## Co3 Pt1 (No. 139), uniaxial [001] strain of -1.5%
BEEF-vdW results
total magnetic moment per atom: 1.38 μB per atom

## Re2 S3 Ta2 Te5 (No. 156)
HSE06 results
remark: doubtful
total magnetic moment per atom: 0.24 μB per atom

## Al1 Fe5 Ni6 (No. 71)
BEEF-vdW results
total magnetic moment per atom: 1.30 μB per atom

## Co4Al3Si (P4/mmm), at 5 GPa
r2SCAN results
total magnetic moment per atom: 0.19 μB per atom

## Ag1 Ga1 U1 (No. 194)
PBEsol results
total magnetic moment per atom: 0.94 μB per atom

## Co1 Mo1 Pt2 (No. 25), up-down-up-down spin configuration
HSE06 results
total magnetic moment per atom: 0.00 μB per atom

## Co2 Mn1 Ni9 (No. 123)
r2SCAN results
total magnetic moment per atom: 1.18 μB per atom

## S2 Se2 V1 Zr1 (No. 187)
r2SCAN+D3(BJ) results
total magnetic moment per atom: 0.18 μB per atom

## Ni1 O4 V1 (No. 13), keeping the FeVO$_4$ lattice
BLYP results
total magnetic moment per atom: 0.17 μB per atom

## Co5 Mn1 P1 (No. 123)
WC results
total magnetic moment per atom: 0.29 μB per atom

## Fe1 Rb1 Se2 (No. 15)
HSE06 results
total magnetic moment per atom: 0.00 μB per atom

## Mn2 N1 Sb1 (No. 187)
r2SCAN+rVV10 results
remark: not the ground state
total magnetic moment per atom: 1.96 μB per atom

## Ge2 Np1 Pt2 (No. 139)
optB86b-vdW results
remark: not the ground state
total magnetic moment per atom: 0.78 μB per atom

## As2 Cr1 Se6 (No. 146), +0.8% isotropic strain within the (0001) plane
HSEsol results
total magnetic moment per atom: 0.22 μB per atom

## Al2 Co1 Sn1 (No. 194), keeping the Mg$_2$CoSn lattice
PBEsol results
total magnetic moment per atom: 0.15 μB per atom

## Al1 Co3 Ru3 (No. 160)
r2SCAN results
remark: not the ground state
total magnetic moment per atom: 1.19 μB per atom

## MnFe2PtNi4 (P4/mmm)
PBEsol results
total magnetic moment per atom: 1.36 μB per atom

## Co1 Cu6 Ni1 (No. 123)
PBEsol+SOC results
total magnetic moment per atom: 0.18 μB per atom

## Er1 Rb1 S2 (No. 194), keeping the CsErS$_2$ lattice
HSE06 results
total magnetic moment per atom: 0.75 μB per atom

## Cr1 O2 Sn1 (No. 194), up-down-up-down spin configuration
r2SCAN results
total magnetic moment per atom: 0.00 μB per atom

## O (No. 136)
r2SCAN+rVV10 results
total magnetic moment per atom: 1.00 μB per atom

## NbVS2Se2 (P-3m1), spins alternating (0001) planes
rVV10+SOC results
total magnetic moment per atom: 0.00 μB per atom

## Al1 Cr1 (No. 227)
r2SCAN+SOC results
total magnetic moment per atom: 0.00 μB per atom

## Cd5 Ga1 Mn2 (No. 55), keeping the Mn$_2$Zn$_5$Ga lattice
MS0 results
total magnetic moment per atom: 0.73 μB per atom

## TaCrPt6 (P-6m2)
LDA results
total magnetic moment per atom: 0.37 μB per atom

## Fe4 Ga3 Zn1 (No. 166), uniaxial strain ∥ [1$\bar{1}$00]: -2.4%, transverse dimensions constant
r2SCAN results
total magnetic moment per atom: 1.23 μB per atom

## Mn3Pt (P-4m2), +4.5% biaxial strain in the (100) plane, other dimensions held
MS-B86bl results
total magnetic moment per atom: 0.00 μB per atom

## Nb3VCrN5 (R3m)
HISS results
total magnetic moment per atom: 0.44 μB per atom

## MgMnMo2O8 (P2), +1% biaxial strain in the (010) plane, other dimensions held
PBEsol+U results
total magnetic moment per atom: 0.42 μB per atom

## MoFeIr2 (Pmmm)
rSCAN results
remark: not the ground state
total magnetic moment per atom: 0.69 μB per atom

## MgVO3 (Cmcm), +2.4% biaxial strain in the (100) plane, other dimensions held
mBJ results
total magnetic moment per atom: 0.20 μB per atom

## Mo2 Se2 Te4 V1 (No. 156), -1% isotropic strain within the (0001) plane
r2SCAN+rVV10 results
total magnetic moment per atom: 0.12 μB per atom